DFT results

[HSE06] KBiF4 (No. 62): calculated band gap = 6.26 eV
[r²SCAN+rVV10] BeGaAsTe (No. 156) (remark: without LO-TO splitting): highest phonon wavenumber at q = 0 (without LO–TO splitting) = 545 cm-1
[r²SCAN+D4] Te2SO7 (No. 31): wavenumber of the lowest optical phonon at the Γ point = 57 cm-1, highest Γ-point phonon frequency including LO–TO splitting = 1233 cm-1, total (electronic + ionic) dielectric constant normal to the layers = 10.95
[r²SCAN+rVV10] Rb3CuO2F2 (No. 51), (012) surface plane: surface energy per unit area = 0.19 J/m2
[r2SCAN] δ′-niobium nitride, (20-23) surface plane: work function = 3.48 eV; vs expt.: NbN (phase not stated): work function = 3.92 eV
[r²SCAN+rVV10] CsTlSn2S3 (No. 5), (110) surface plane: surface energy per unit area = 0.24 J/m2
[r²SCAN+rVV10] Cd2ZnSe3 (Imm2): phonon thermal conductivity κ_ph in the direction where it is highest, from the Boltzmann equation with r2SCAN at room temperature = 5.53 W/m-K
[r2SCAN] BaNb3VO6 (No. 99): formation energy = -2.65 eV/atom